Calculated properties

Formula  Symmetry  Method  Calculated E_gap [eV]
V₂NbTaO₁₀  Amm2, orthorhombic  evGW0@r²SCAN  3.48